Task: estimate the optB88-vdW result for a neutral Pt-site vacancy (site 1 of 5) in Pt5S4Se6 (space group P1, triclinic) (30-atom supercell) (remark: doubtful).
Answer: DOS within ~0.4 eV of EF 0.284 states/eV per atom

Task: estimate the r²SCAN+rVV10 result for a Hg dopant on a Sb site in ScGeSbTe4 (space group R3m, rhombohedral) (substitution level 1/4).
Answer: DOS within ~0.4 eV of EF 0.132 states/eV per atom

Q: What does DFT-r2SCAN give for neutral antisite Nb on the Mo sublattice in TiNb2MoN4 (space group P3m1, trigonal) (32-atom supercell)?
A: The DOS within ~0.4 eV of EF is 0.389 states/eV per atom.

Task: estimate the DFT-PBE result for cubic Mo4GaS8 (remark: doubtful).
Answer: DOS within ~0.4 eV of EF 0.368 states/eV per atom and spin polarization near EF -23.30 %

Q: What does PBE+D3(BJ) give for a neutral Se vacancy (next to 3 Nb) in NbWSe4 (space group P-6m2) (24-atom cell)?
A: The DOS within ~0.4 eV of EF is 0.277 states/eV per atom.

Q: What does rev-vdW-DF2 give for TaMoSe4 (space group P-6m2, hexagonal) (at a (0001) biaxial strain of -0.75%)?
A: The DOS within ~0.4 eV of EF is 0.370 states/eV per atom.

Task: estimate the DFT-PBEsol result for Si4C3Ge (space group P-43m, cubic) (remark: doubtful).
Answer: DOS within ~0.4 eV of EF 0.122 states/eV per atom

Q: What does DFT-r2SCAN give for neutral O in an interstitial position in Cu3Ge (copper germanide) (space group P-6m2, hexagonal) (36-atom supercell)?
A: The DOS within ~0.4 eV of EF is 0.257 states/eV per atom.

Q: What does DFT-PBEsol give for an Al dopant on a Si site (next to 6 Co, 1 Ni and 6 Si) in Co3NiSi4 (space group R3, rhombohedral) (6.25% Al substitution)?
A: The DOS within ~0.4 eV of EF is 0.326 states/eV per atom.

Q: What does BLYP give for a neutral B interstitial in WMoB (space group P3m1) (27-atom cell)?
A: The DOS within ~0.4 eV of EF is 0.424 states/eV per atom.

Q: What does DFT-PBEsol give for Ga substituting for Si in HfCoNiSi2 (space group I-4m2) (1 in 10)?
A: The DOS within ~0.4 eV of EF is 0.661 states/eV per atom, the spin polarization near EF is 1.38 % and the maximum atom-resolved spin moment is 0.177 μB.

Task: estimate the rSCAN result for As substituting for Ge (site 2 of 5) in SnGe7 (space group Amm2) (14.3% As).
Answer: DOS within ~0.4 eV of EF 0.245 states/eV per atom